Calculated properties

Formula, Space group, Method, Maximum site-projected spin moment [Bohr magnetons]
Cd4FeOTe2Se2, C2, HSE06, 3.516